First-principles data

| Compound | Symmetry | System | Functional | Remark | Defect formation energy [eV] |
|---|---|---|---|---|---|
| In4Ga2P3As3 | No. 115 | neutral In monovacancy (VIn) (site 2 of 2), 24-site supercell, all Δμ = 0 relative to the elemental phases | HSE06 | doubtful: it includes the strain energy of another functional's geometry | 4.03 |
| Pt5TlAs | P4/mmm | neutral As vacancy, 28-atom cell, from the pure elements | PBEsol | - | 3.17 |
| In4Al3P6As | No. 1 | neutral In monovacancy (VIn) (site 1 of 4), 28-site supercell, all Δμ = 0 relative to the elemental phases | LDA | doubtful: it includes the strain energy of another functional's geometry | 4.44 |
| TiNb4TaC6 | No. 1 | neutral C monovacancy (VC) (next to 5 Nb and 1 Ta), 36-site supercell, all Δμ = 0 relative to the elemental phases | PET-OMAD-S (machine-learned potential) | - | 0.01 |
| Cr2TiW2N5 | No. 156 | neutral Cr monovacancy (VCr) (site 1 of 2), 40-site supercell, all Δμ = 0 relative to the elemental phases | MACE-MPA-0 (machine-learned potential) | - | 0.47 |
| TiCrCo2 | No. 123 | neutral Cr monovacancy (VCr), 32-site supercell, all Δμ = 0 relative to the elemental phases | SOGGA11 | doubtful: it includes the strain energy of another functional's geometry | 1.20 |
| HfSn3O8 | No. 71 | neutral O monovacancy (VO) (site 1 of 3), 24-site supercell, all Δμ = 0 relative to the elemental phases | HSE06 | doubtful: it includes the strain energy of another functional's geometry | 4.61 |
| Cd5ZnS6 | No. 6 | neutral interstitial Cd (Cd_i), 24-site supercell, all Δμ = 0 relative to the elemental phases | vdW-DF3-opt2 | doubtful: it includes the strain energy of another functional's geometry | 2.61 |
| Y8GeAs3Te3 | No. 166 | neutral H interstitial (H_i), 30-site supercell, all Δμ = 0 relative to the elemental phases | MS1 | doubtful: it includes the strain energy of another functional's geometry | -0.59 |
| MgCuSi | No. 157 | neutral Mg monovacancy (VMg), 27-site supercell, all Δμ = 0 relative to the elemental phases | r²SCAN | - | 1.53 |
| Zr5Pb3Sb | No. 193 | neutral Pb on the Zr site (PbZr) (8-fold site), 36-site supercell, all Δμ = 0 relative to the elemental phases | r²SCAN | - | 2.46 |
| Mn4CuAl5 | No. 123 | neutral Mn monovacancy (VMn) (site 2 of 2), 40-site supercell, all Δμ = 0 relative to the elemental phases | PBEsol | - | 1.05 |
| SnSi5 | No. 36 | neutral Si on the Sn site (SiSn), 36-atom cell, Si-rich growth conditions | PBEsol | - | 0.61 |
| MgTi2C | No. 166 | neutral Mg on the Ti site (MgTi), 28-site supercell, all Δμ = 0 relative to the elemental phases | r2SCAN+D3(BJ) | - | 1.79 |
| Pd2Si | No. 129 | neutral Si monovacancy (VSi), 24-atom cell, Si-rich growth conditions | PBEsol | - | 2.77 |
| BaMnS2O8 | R-3 | neutral H interstitial, 36-atom cell, from the pure elements | PBEsol | - | 2.63 |